[ωB97M-V//ωB97X-D3(BJ)] gas-phase dissociation Hf(SiCl3)Cl3⁺ (rearranged) → Hf(SiCl3)Cl2⁺ (rearranged) + Cl (remark: not checked against measurements): dissociation energy at 0 K = 2.84 eV
[ωB97M-V//ωB97X-D3(BJ)] gas-phase dissociation TiCl3(NHtBu)⁺ → TiCl2(NHtBu) + Cl⁺ (remark: not checked against measurements; the ion is at best metastable): dissociation energy at 0 K = 7.97 eV
[ωB97M-V//ωB97X-D3(BJ)] the gas-phase dissociation PH2F⁻ → PH2⁻ + F (remark: not checked against measurements; the ion is at best metastable): dissociation energy at 0 K = 3.10 eV
[ωB97M-V//ωB97X-D3(BJ)] gas-phase dissociation SnMeCl⁻ → SnCl⁻ + CH3 (remark: not checked against measurements): dissociation energy at 0 K = 2.24 eV